Computed values

yttrium iridium rhodium germanide (Y$_{2}$IrRh$_{3}$Ge$_{4}$) (C222, orthorhombic)
functional: TM
density of states within about 0.4 eV of the Fermi level: 0.457 states/eV per atom

HfZrAg intermetallic (P4/mmm, tetragonal)
functional: PBEsol
lowest optical phonon at the zone centre (negative if imaginary): 65.22 cm⁻¹